optB88-vdW gives WTeSe₄ (space group P2/m) (remark: doubtful: the cell and its end members may not have kept one structure) an enthalpy of mixing ΔH_mix from the R-3m end members TeSe₂ and WSe₂ of 72.78 meV atom⁻¹.